DFT results

Formula, Symmetry, Case, Theory, Remark, Result, experiment
YAlTa₂O₈, P2, -, MACE-MPA-0 (machine-learned potential), -, min. optical phonon freq. at Γ (imag. as negative) 68.89 cm^-1, -
Ti₄MoGeSi₂, Imm2, -, AM05, doubtful: it includes the strain energy of another functional's geometry, heat of formation -0.51 eV/atom, -
Zn₂HgS₂Te, I4̄m2, at 6 GPa, DFT (r2SCAN), -, reciprocal of the direction-averaged inverse hole effective mass 0.235 mₑ, -
LiAgSO4, I-4, -, vdW-DF, -, min. optical phonon freq. at Γ (imag. as negative) 78.37 cm^-1, -
MnS, P6₃/mmc, -, DFT (r2SCAN), not the ground state; doubtful, "stiffness matrix element C44 26.10 GPa; Poisson's ratio (Voigt–Reuss–Hill average) 0.317; speed of sound (longitudinal, polycrystalline) 5.730 km s⁻¹; S-wave velocity of the polycrystalline material 2.967 km s⁻¹; Debye temperature (elastic) 377.2 K", "MnS (NaCl structure, Fm-3m): Debye temperature 420 K (from elastic constants, from measured elastic constants)"
Sn7Si2C3, P3m1, -, WC, -, N(E) within ~0.4 eV of E_F 0.377 states/eV per atom, -
Mg₅ZrTa₃, C2/c, -, DFT-PBEsol, -, V/N 20.2 A^3/atom, -
Ag4Zn2TiGeTe8, C2, -, LC-ωPBE, -, computed direct band gap 5.775 eV, -
MgBe₂S₃, Cc, -, WC, -, computed direct band gap 3.205 eV, -
SiIBr2, C2/m, -, HSE06+D3, -, ρ_calc 3.199 g/cm³; mean nearest-neighbour (NN) spacing 2.259 Å; a 7.219 Å; b-axis length 11.93 Å; lattice constant c 8.069 Å; interaxial angle β in the conventional cell 109.8 deg, -
Mg₃CdZn₃O₇, R3m, +2.4% (0001) biaxial strain, DFT-PBEsol, -, CBM effective mass 0.19 mₑ, -
Pb₂HgS₂Te, Cm, -, DFT (r2SCAN), -, "reciprocal of the direction-averaged inverse hole effective mass 0.409 mₑ; G_Hill 12.74 GPa; E_Hill 32.50 GPa; Poisson's ratio (Voigt–Reuss–Hill average) 0.275; speed of sound (longitudinal, polycrystalline) 2.351 km s⁻¹", -
MgMnSi, P4/nmm, "+2.4% [001] uniaxial strain, lateral dimensions fixed", rVV10, -, magnetization M 0.59 Bohr magnetons per atom, -
Ni₁₂AlSi₃, P4/mmm, -, WC, -, N(E) within ~0.4 eV of E_F 0.802 states/eV per atom, -
BaMnSb2, P4/nmm, on the lattice of SrMnSb2, DFT (LDA), -, magnetization M 0.00 Bohr magnetons per atom, -
SrMgPt₄Sn₂, R3̄m, uniaxial strain ∥ [0001]: +1.5%, DFT (r2SCAN), -, a 4.496 Å; lattice constant c 27.98 Å; ρ_calc 11.49 g/cm³; mean nearest-neighbour (NN) spacing 2.724 Å; min. Sr–1NN distance 3.329 Å; longest Sr–X distance (X = first-shell neighbor) 3.867 Å, -